SbTeSe glass (atomic ratio Sb:Te:Se = 41:9:50)
functional: r2SCAN with HSE06's shift
remark: a learned potential made the glass
n at 1550 nm: 3.628

Zn29.2Ge6.2W5.8O58.8 glass
functional: r2SCAN+rVV10
remark: a learned potential made the glass
dens.: 5.782 g/cm³
elastic modulus (E): 82.1 GPa
average cation coordination number: 4.38
average bond length: 1.931 Å
formation energy E_f: -1.78 eV atom⁻¹

Al18.6Si18.6O57.7N5 glass
functional: DFT (r2SCAN)
remark: a learned potential made the glass
static dielectric constant: 6.06

Ta15.5La8.7Nb6.8O68.9 glass
functional: r2SCAN+rVV10
remark: a learned potential made the glass
dens.: 6.718 g/cm³
elastic modulus (E): 85.7 GPa
average cation coordination number: 6.31
average bond length: 2.160 Å
formation energy E_f: -3.22 eV atom⁻¹